| Crystal | Space group | System | Theory | Remark | Result |
|---|---|---|---|---|---|
| Cd6Zn2SSe7 | P3m1 | neutral Cd interstitial, 48-atom cell | DD-r²SCANH | - | calculated largest E$_g$ near the Fermi energy 0.942 eV; calculated highest occupied to lowest unoccupied eigenvalue gap 0.804 eV |
| BaCdOPo | P63mc | - | PET-MAD-S 1.6 (machine-learned potential) | - | Voigt–Reuss–Hill shear modulus 19.97 GPa; Young's modulus E in the Hill approximation 52.04 GPa; single-crystal elastic constant C11 77.94 GPa; single-crystal elastic constant C12 38.63 GPa; single-crystal elastic constant C13 28.46 GPa; single-crystal elastic constant C33 57.45 GPa |
| PtSeTe | P$\bar{3}$m1 | neutral tellurium-on-platinum antisite defect (TePt) (next to 3 Se and 3 Te), supercell size: 36 atoms, reference: pure elements | PET-OMat-S (machine-learned potential) | doubtful: it includes the strain energy of another functional's geometry | defect formation enthalpy ΔH$_f$ 2.06 eV |
| HgCu$_2$Br$_3$I | P1 | neutral vacant copper site (VCu) (site 1 of 2), supercell size: 35 atoms, reference: pure elements | HSE06 | doubtful: it includes the strain energy of another functional's geometry | defect formation enthalpy ΔH$_f$ 1.20 eV |
| Hf$_2$SrBaO$_6$ | Pm | - | PBEsol | doubtful | m$_h$* (harmonic average over directions) 2.829 m₀ |
| Al$_2$GaNi$_4$Y | R$\bar{3}$m | (10$\bar{1}$0) surface plane, film thickness 3.5 Å | r²SCAN+rVV10 | - | electronic DOS in a window of about ±0.2 eV centered on the Fermi energy 0.675 states/eV per atom |
| AlIn$_2$NAs$_2$ | I$\bar{4}$m2 | (100) surface plane, film thickness 4.0 Å | PBEsol | - | calculated lowest direct bandgap 0.446 eV |
| Ag$_5$MgSr | - | (100) surface slab, ca. 7 Å thick, outermost silver exchanged for gold | HSE06 | - | work function φ 4.10 eV |
| Cu$_2$ScMg | P6$_3$/mmc | - | r2SCAN | - | lattice parameter along the a axis 4.404 Å; cell length c 7.879 Å; density ρ 4.927 g cm⁻³; avg. NN distance r$_{NN}$ 2.586 Å; shortest interatomic distance d$_{min}$ 2.508 Å |
| MoRu4Co | P-6m2 | (11-20) surface, 6.7 Å film | HSE06 | - | calculated E$_{gap}$ 0.00 eV |
| rock-salt tin monoselenide | Fm$\bar{3}$m | phosphorus at the selenium position (PSe), 1 of 16 replaced | TM | doubtful: it includes the strain energy of another functional's geometry | energy of substitution 0.94 eV |
| La2BiO2 | I4/mmm | Y substituting for Bi, 1 in 5 | PBEsol | - | energy of substitution 2.20 eV |
| ZnCaP | C2/m | - | N12 | - | v$_t$ (polycrystal) 2.978 km/s; θ$_D$^el 363.6 K |
| Ba$_2$N$_2$Cl | C2/c | - | vdW-DF-C09 | - | electronic DOS in a window of about ±0.4 eV centered on the Fermi energy 0.414 states/eV per atom |
| W2TiSi2C5 | P3m1 | Sb substituting for Si (site 2 of 2), 1 in 8 | PBEsol | - | electronic DOS in a window of about ±0.4 eV centered on the Fermi energy 0.388 states/eV per atom |
| Zr$_6$C$_5$ | C2/m | (110) surface plane, film thickness 9.5 Å | PET-MAD-S 1.6 (machine-learned potential) | - | specific surface energy 2.60 J/m^2 |
| Ru7Rh2Pt | P-6m2 | - | LDA | - | electronic DOS in a window of about ±0.4 eV centered on the Fermi energy 0.994 states/eV per atom |
| Ag$_8$Ge | - | (100) surface slab, ≈9-Å-thick layer | r2SCAN | - | work function φ 4.23 eV |
| iron dititanate | Cmcm | - | r2SCAN | - | largest local magnetic moment (spin contribution) 3.545 μB |
| InAuRh$_2$ | P4/mmm | - | r2SCAN | - | formation energy per atom -0.17 eV atom⁻¹ |
| HfO | P-62m | - | r2SCAN | - | electronic DOS in a window of about ±0.4 eV centered on the Fermi energy 0.040 states/eV per atom |
| AuBa$_2$P | R$\bar{3}$m | (11$\bar{2}$0) surface plane, film thickness 9.3 Å | HSEsol+SOC | - | E$_{vac}$ − E$_{VBM}$ 3.47 eV |
| ZrTiCrN$_3$ | I4mm | - | PBEsol | - | lattice parameter along the a axis 3.070 Å; cell length c 12.83 Å |
| PbK$_2$SSe | P2$_1$/m | (010) surface plane, film thickness 6.5 Å | HSE06 | - | calculated E$_{gap}$ 2.77 eV |
| Al$_4$Ni$_3$Pt | I4/mmm | neutral nickel-on-platinum antisite defect (NiPt), supercell size: 32 atoms | PBEsol | - | electronic DOS in a window of about ±0.4 eV centered on the Fermi energy 0.430 states/eV per atom |
| AgCu8 | R-3 | (0001) surface, 18.8 Å film | SOGGA | - | work function φ 4.81 eV |
| In$_2$Cu$_3$ | P$\bar{3}$m1 | neutral vacant copper site (VCu) (11-fold site), supercell size: 45 atoms | r2SCAN | - | average outward relaxation of the first-neighbor shell around the defect -0.057 Å; maximum host-atom displacement 0.357 Å |
| ordered In$_{0.5}$Ga$_{0.5}$S | C2/m | - | HSE06+D3(BJ) | doubtful: it includes the strain energy of another functional's geometry | ΔH$_{mix}$ relative to GaS (R$\bar{3}$m) and InS (R$\bar{3}$m) 14.80 meV/atom |
| B$_4$N$_3$P | Amm2 | silicon at the phosphorus position (SiP), 1 of 8 replaced | r2SCAN | - | lattice parameter along the a axis 2.701 Å; b-axis lattice constant 5.552 Å; cell length c 7.854 Å; average bond length at the dopant site (4 nearest neighbors) 1.857 Å; relative variation of the volume per atom 0.233 % |
| sodalite-type tetracalcium trialuminate | - | titanium at the calcium position (TiCa), 1 of 8 replaced | DD-RSH-CAM | doubtful | calculated largest E$_g$ near the Fermi energy 4.072 eV |
| ZnBeTe$_2$ | P3m1 | (11$\bar{2}$0) surface plane, film thickness 6.2 Å | HSE06 | - | avg. NN distance r$_{NN}$ 2.444 Å; z$_{max}$ − z$_{min}$ of the slab's atomic positions 4.628 Å; shortest interatomic distance d$_{min}$ 2.362 Å |
| NiLaSrO$_4$ | I4mm | (100) surface plane, film thickness 7.6 Å | PBEsol | - | electronic DOS in a window of about ±0.2 eV centered on the Fermi energy 0.319 states/eV per atom; degree of spin polarisation around E$_F$ -58.77 %; largest local magnetic moment (spin contribution) 0.508 μB |